DFT results

We ran PBEsol on I incorporated on the Te sublattice (site 3 of 4) in MgZn₆S₃Te₄ (Cm) (1 out of 12) (remark: doubtful) and found that its ΔE_sub is 0.83 eV.
When Pb incorporated on the Ga sublattice in TaPt₉Ga₂ (P4/mmm) (1 out of 8) is calculated with r2SCAN, the ΔE_sub is 1.54 eV.
When Sb incorporated on the Bi sublattice in Ca₂ScBiO₆ (P2₁/c) (1 out of 4) is calculated with r2SCAN (remark: doubtful), the ΔE_sub is -2.72 eV.
We ran r2SCAN on Zr incorporated on the Nb sublattice in NbMoRuC (P6̄m2) (1 out of 8) and found that its ΔE_sub is -0.25 eV.
We ran PET-OMAD-S (machine-learned potential) on Li substituting for Zn in Zn3Ga2Se6 (R3) (1 in 9) and found that its ΔE_sub is -0.05 eV.
We ran MACE-MPA-0 (machine-learned potential) on Sc incorporated on the Hf sublattice in Sr₂HfSnO₆ (P2₁/c) (1 out of 4) and found that its ΔE_sub is 1.92 eV.
We ran r2SCAN on Ga incorporated on the Si sublattice (site 4 of 8) in Hf₃Ti₅Si₈ (Pm) (1 out of 16) and found that its ΔE_sub is 0.51 eV.
We ran r²SCAN+SOC on Cd incorporated on the In sublattice (site 1 of 2) in In₂Al₄N₃P₃ (P1) (1 out of 4) (remark: doubtful: it includes the strain energy of another functional's geometry) and found that its ΔE_sub is 0.15 eV.